Simulation summary

Mn2Co3Zn (space group Cmmm)
functional: r²SCAN
mean imaginary part of the interband dielectric function from 800 to 2500 nm: 28